DFT results

crystal & symmetry & theory & mean atomic volume [Å³/atom] \\
\hline
Mg₃CdS₄ & Pmm2 & r²SCAN & 23.3 \\